{"formula": "the gas-phase dissociative ionization e⁻ + AlMe2(NC4H8) → AlMe(NC4H8)⁺ + CH3 + 2 e⁻", "case": "ligand: pyrrolidino", "xc": "B2GP-PLYP-D3(BJ)//ωB97X-D3(BJ)", "remark": "not checked against measurements", "0 K thermochemical limit for the reaction [eV]": 9.57}
{"formula": "RuCp2 adsorbed on bare tetragonal W2N(001), of the β-Mo2N type", "case": "coverage 0.68 per nm², intact", "xc": "r²SCAN+rVV10", "remark": "this method missed its lab check; partly dissociated, with a bond stretched by over 18%; the surface is metastable, as it has a lower form", "E_ad (negative values indicate attraction to the surface) [eV]": -4.12}
{"formula": "WC-type TaN with Cu substituted on Ta sites at the (10-12) twin boundary", "case": "on an Ta site in the boundary plane, one solute per 0.69 nm²", "xc": "r2SCAN meta-GGA", "remark": "not checked against measurements", "bulk-to-segregation-site energy difference for the solute, substitutional in bulk TaN as reference (negative = exothermic segregation) [eV]": -0.98}
{"formula": "the gas-phase dissociative electron attachment e⁻ + As(NEt2)2(OH) → As(NEt2)2⁻ + OH", "xc": "r²SCAN-D4//ωB97X-D3(BJ)", "remark": "not checked against measurements", "0 K thermochemical limit for the reaction [eV]": 2.67}
{"formula": "diamond cubic Si", "sg": "Fd-3m", "case": "Se on Si's site next to Sn on Si's site, charge +1, spin 1/2, about C3v symmetry, nucleus: Sn with 3 Si at 2.52 Å and 1 Se at 2.71 Å, part of the defect, 4.15 Å from the atom with the most spin", "xc": "PBEsol on HSE06 geometries", "remark": "probably depends on the cell's size", "Voronoi spin population of the atom [electrons]": 0.054}
{"formula": "supported Ta_6 cluster on bare RuAl(110)", "case": "lowest-energy structure lying parallel to the surface", "xc": "DFT (PBEsol)", "closest Ta···Ta contact within the cluster [Å]": 2.59, "minimum distance to surface Ru atoms [Å]": 2.30, "cluster charge by Bader (QTAIM) partitioning [e]": 1.22, "net spin magnetisation of the cluster by Hirshfeld partitioning [μB]": 0.0, "E_adh, frozen free-cluster reference (positive = bound) [eV]": 26.38}
{"formula": "hydroxylated monoclinic ZrO2(-111) surface (4.5 bridging OH/nm²)", "case": "surface Zr atom (bonded to 6 O, and to O of the adsorbate; 1.2 Å below the adsorbate-free surface's top heavy atom) beside intact adsorbed AlMe2(OiPr), areal coverage of 0.75 per square nanometer", "xc": "r²SCAN on r²SCAN+rVV10 geometries", "remark": "a bond of the surface opens", "ground-state partial charge on Zr from Bader analysis [e]": 2.69, "net Bader charge of the core-ionized zirconium atom, core-hole charge included [e]": 2.72}
{"formula": "reactant adduct in the vapor-phase protolysis step Ga(OH)2F + H2O → Ga(OH)3 + HF", "case": "multiplicity = 1", "xc": "ωB97X-D3(BJ)", "r_H–F (bond formed during the reaction) [Å]": 2.47, "MBO of the H–F bond that forms in the reaction": 0.00}
{"formula": "a single Fe adatom on Mg(0001)", "xc": "transition-state theory on r²SCAN+rVV10", "remark": "this method missed its lab check on barriers; only a scale, as the barrier is under 3 kT", "adatom hop rate per path along the easy diffusion direction at 25 °C [s⁻¹]": 6.6e+11, "adatom hop rate per path along the easy diffusion direction at 100 °C [s⁻¹]": 7.8e+11, "adatom hop rate per path along the easy diffusion direction at 250 °C [s⁻¹]": 9.5e+11, "adatom hop rate per path along the easy diffusion direction at 400 °C [s⁻¹]": 1.1e+12}
{"formula": "ligand-exchange pathway from BBr3 + AlI3 to BBr2I + AlBrI2 in the gas phase", "xc": "transition-state theory with Eckart tunneling on r²SCAN-D4//ωB97X-D3(BJ)", "remark": "not checked against measurements; overstated, as the saddle lies below the reactants", "base-10 logarithm of the limiting high-pressure rate constant k_∞ in cm³ molecule⁻¹ s⁻¹ at 100 °C": -14.1, "base-10 logarithm of the limiting high-pressure rate constant k_∞ in cm³ molecule⁻¹ s⁻¹ at 200 °C": -14.5, "base-10 logarithm of the limiting high-pressure rate constant k_∞ in cm³ molecule⁻¹ s⁻¹ at 300 °C": -14.7, "base-10 logarithm of the limiting high-pressure rate constant k_∞ in cm³ molecule⁻¹ s⁻¹ at 400 °C": -14.8}
{"formula": "amorphous Ga2O3", "case": "Ga atom (bonded to 5 O; 3.98 Å from the defect) at interstitial H (charge -1; as H on metal; nearest metals Ga at 1.6 Å, Ga at 1.8 Å, Ga at 3.3 Å, Ga at 3.3 Å and Ga at 3.4 Å)", "xc": "r2SCAN meta-GGA", "remark": "such values missed their lab check; a learned potential made the glass; usually not the lowest form at this charge", "⁷¹Ga quadrupole coupling constant (C_Q) [MHz]": -22.9, "EFG asymmetry parameter η": 0.76}
{"formula": "diamond-cubic Ge", "sg": "Fd-3m", "case": "P on Ge's site next to P on Ge's site, at the measured lattice, charge 0, D3d symmetry, local vibrational mode: the 2nd highest of 2, shared by the defect's P and P, 2-fold degenerate", "xc": "r2SCAN meta-GGA", "remark": "the cell may be too small; may depend on the cell's size and k-points", "proportion of the vibrational mode's kinetic energy carried by the other atom of the defect's P pair": 0.40, "fraction of the mode's kinetic energy on one of the two P atoms of the defect": 0.34, "fraction of the mode's kinetic energy on a Ge atom 2.35 Å from the defect's P atom (largest fraction among 6 such atoms)": 0.04, "kinetic energy fraction of the mode localized on the 2nd largest contributor of the 6 Ge neighbors at 2.35 Å from the defect P": 0.04, "3rd largest fractional contribution to the mode kinetic energy among the 6 Ge neighbors 2.35 Å away from the P of the defect": 0.04, "mode KE fraction on one Ge at 2.35 Å from defect P (4th highest of 6 values)": 0.04}
{"formula": "structurally amorphous Ru65Nb35", "case": "rapidly cooled from the liquid state", "xc": "DFT (PBEsol)", "remark": "a learned potential made the glass", "Nb–Nb distance of closest approach [Å]": 2.68, "shortest Nb–Ru distance [Å]": 2.40, "Ru–Ru distance of closest approach [Å]": 2.38}
{"formula": "bare TiN(100)", "case": "F atom (bonded to Ta) of intact adsorbed TaF5, coverage 0.86 per nm²", "xc": "RPBE ΔSCF on r²SCAN+rVV10 geometries", "remark": "not checked against measurements", "ΔE_B(F 1s) + Φ(adsorbate-free surface), relative to the average over 5 F bonded to Ta in gaseous TaF5 [eV]": -5.38}
{"formula": "alpha-quartz SiO2", "sg": "P3221", "case": "S on O's site next to S on O's site, charge +1, spin 1/2, about C2 symmetry, nucleus: O with 2 Si at 1.59 to 1.63 Å, 3.17 Å from the atom with the most spin, mean of 2 alike", "xc": "r²SCAN on HSE06 geometries", "remark": "in a test radical the isotropic part was over 25% off the all-electron value", "isotropic part of the ¹⁷O hyperfine tensor [MHz]": -0.44, "anisotropic ¹⁷O hyperfine coupling constant b (A∥ = a + 2b) [MHz]": -0.99}
{"formula": "a-InGaZnO4 cooled at a rate of 270 × 10¹² K/s", "case": "hydroxyl's O at interstitial H (charge +1)", "xc": "LAK on r²SCAN geometries", "remark": "such values missed their lab check; a learned potential made the glass; some sites include a lasting rearrangement of the glass", "36-site mean of the magnitude of C_Q = eQV_zz/h for O-17 [MHz]": 5.75, "36-site minimum of the magnitude of C_Q = eQV_zz/h for O-17 [MHz]": 3.05, "maximum magnitude of the ¹⁷O quadrupolar coupling constant C_Q over 36 sites [MHz]": 7.21, "1σ scatter of absolute ¹⁷O C_Q values over 36 sites [MHz]": 0.93, "site-averaged magnitude of C_Q for ¹⁷O coordinated to 2 In and 1 Zn (7 sites) [MHz]": 5.63}